Calculations on Ga randomly substituted for Si in nickel monosilicide (space group Pnma) (concentration 24% on the silicon sublattice, 12.0 per 100 sites overall) with PBEsol (remark: a cell changed shape, which a film might not allow) yield a density of states at the Fermi level of 0.25 states/(eV atom). Calculations on the transition state of the gas-phase ligand exchange Rh(acac)(cod) + AlCl3 → Rh(cod)Cl + Al(acac)Cl2 (singlet path, step 1 of 2; acac: acetylacetonate, cod: 1,5-cyclooctadiene) with ωB97X-D3(BJ) yield a distance between the Rh and O atoms whose bond is broken in the reaction of 2.11 angstrom, a Rh-O MBO (bond broken on reaction) of 0.30, a distance between the Al and Cl atoms whose bond is broken in the reaction of 2.23 angstrom, an Al-Cl MBO (bond broken on reaction) of 0.77, a Rh–Cl distance (bond formed in the reaction) of 2.45 angstrom and a Mayer bond order of the Rh–Cl bond formed in the reaction of 0.47.